| crystal | symmetry | case | method | remark | result | observed |
|---|---|---|---|---|---|---|
| Ge3Si7 | Imm2 | - | DFT (PBEsol) | doubtful: it includes the strain energy of another functional's geometry | formation energy 0.02 eV/atom | - |
| YSc4N5 | C2/m | neutral Sc vacancy (site 2 of 2), 30-atom cell | BLYP | doubtful: the moment doesn't fit the electron count, so bands are partly filled on this k-mesh | net spin moment of the cell 1.518 μB; largest spin moment on one atom 0.320 μB | - |
| α-lithium aluminate | R-3m | (11-20) facet, slab thickness = 11.2 Å | PET-OMAD-S (machine-learned potential) | - | surface energy 2.19 J/m2 | - |
| tetragonal zirconia | - | (100) facet, slab thickness = 5.4 Å | HSE06@PBE | - | ionization potential 5.87 eV | - |
| Co2TiSnO6 | R3 | - | HSE06 hybrid DFT | - | theoretical band gap 3.11 eV | - |
| 6H-zinc sulfide | - | neutral Zn self-interstitial, 36-atom supercell, S-rich conditions | optB88-vdW | doubtful: it includes the strain energy of another functional's geometry | formation energy 5.50 eV | - |
| Sc6Se3Te4S2 | - | atomically thin sheet | DFT (PBEsol) | - | mean distance to the nearest neighbour 2.637 Å; height between the outermost atoms 6.559 Å; lattice constant a 6.779 Å; lattice constant b 11.76 Å; mean distance from Te to its 3 nearest neighbours 2.877 Å; mean distance from S to its 3 nearest neighbours 2.632 Å | - |
| indium phosphide | I-4m2 | Si dopant on a P site, 1-in-16 doping, with -1.5% equibiaxial strain parallel to (001) | DFT (PBE) | - | lattice constant a 4.147 Å; lattice constant c 6.074 Å; mean distance from the doped site to its 4 nearest neighbours 2.565 Å; change in volume per atom 0.329 % | - |
| GeBi2Te4 | - | neutral Ge-on-Te antisite (next to 6 Bi) in a sheet, biaxial strain ε_∥ = +3%, cell size 28 atoms, pure-element references | DFT (PBE) | - | formation energy 1.98 eV | - |
| BaRh2 | Fd-3m | neutral Ba vacancy, 24-atom cell, Ba-rich | r2SCAN meta-GGA | doubtful | formation energy 2.66 eV | - |
| TiTaC2 | R-3m | (10-10) facet, slab thickness = 3.6 Å | DFT-LDA | - | density of states within about 0.2 eV of the Fermi level 0.374 states/eV per atom | - |
| InGaSSe | - | atomically thin sheet | DFT (PBEsol) | - | lattice constant a 3.790 Å; mean distance to the nearest neighbour 2.490 Å; height between the outermost atoms 4.984 Å; mean distance from Se to its 3 nearest neighbours 2.476 Å | - |
| ZrSiC2 | P3m1 | (11-20) facet, slab thickness = 5.0 Å | DFT (PBEsol) | - | surface energy 1.77 J/m2 | - |
| hafnium titanate | P21/m | (010) facet, slab thickness = 3.6 Å | DFT (PBE) | - | mean distance to the nearest neighbour 1.875 Å; distance between the film's outermost nuclei 2.582 Å; shortest distance between two atoms 1.807 Å | - |
| L12 PdCu3 | Pm-3m | - | WC | - | density of states within about 0.4 eV of the Fermi level 0.379 states/eV per atom | - |
| SnGeSe2 | Pmc21 | sheet, 1 layer | DFT-LDA | - | theoretical smallest direct gap 1.111 eV | - |
| In5Ga3Se5S3 | P1 | neutral Ga-site vacancy (site 1 of 3), vs. pure elements, 32 atoms/cell | PBE+D4 | doubtful: it includes the strain energy of another functional's geometry | formation energy 2.57 eV | - |
| GeSi5C5Sn | R3 | - | r2SCAN meta-GGA | - | lattice constant a 5.695 Å; lattice constant c 16.22 Å | - |
| GeSSe | P3m1 | - | r2SCAN+rVV10 | - | theoretical widest gap near the Fermi level 0.211 eV; theoretical gap between filled and empty levels 0.211 eV | - |
| SrCdF4 | R-3m | (11-20) facet, slab thickness = 5.9 Å | HSE06@PBE | - | electron affinity 2.23 eV | - |
| Ge2STe | Cm | - | DFT (PBE) | - | volume 24.8 Å³/atom | - |
| MoReS4 | C2/m | atomically thin sheet, 1L | PBE+D3(BJ) | - | density of states within about 0.2 eV of the Fermi level 0.506 states/eV per atom | - |
| TiIr2NbO8 | Cmmm | N dopant on an O site (next to 2 Ir and 1 Ti), sublattice concentration 1/16 | SevenNet-l3i5 (machine-learned potential) | - | substitution energy 2.71 eV | - |
| MgCdS2 | P4/mmm | - | r2SCAN meta-GGA | - | volume 19.1 Å³/atom | - |
| MgGeN2 | P3m1 | (11-20) surface, 6.4 Å film | HSE06@PBE | - | ionization potential 5.95 eV | - |
| theta-alumina | - | (100) facet, slab thickness = 17.4 Å | DFT-LDA | doubtful: it includes the strain energy of another functional's geometry | surface energy 0.95 J/m2 | Al2O3 (phase not stated): mean surface energy = 0.905 J/m² (face) |
| RuNi3 | Pmmn | - | PET-OMat-S (machine-learned potential) | without LO-TO splitting | highest zone-center phonon 277 cm-1 | - |
| Sn3SiGe2O12 | P2 | - | SevenNet-0 (machine-learned potential) | - | highest zone-centre vibration of the computed cell 1016 cm⁻¹ | - |
| Ga2AsP | Cm | (010) facet, slab thickness = 17.6 Å | rSCAN | - | ionization potential 5.33 eV | - |
| TiTaSi2 | R-3m | - | DFT (PBE) | - | lattice constant a 3.602 Å; lattice constant c 17.89 Å; density 7.059 g/cm³; mean distance to the nearest neighbour 2.550 Å; shortest distance between two atoms 2.540 Å | - |
| ZrTi4N5 | Immm | (001) facet, slab thickness = 15.2 Å | optB88-vdW | - | density of states within about 0.2 eV of the Fermi level 0.475 states/eV per atom | - |
| CdZn3O4 | Amm2 | - | MACE-MPA-0 (machine-learned potential) | - | bulk modulus 104 GPa | - |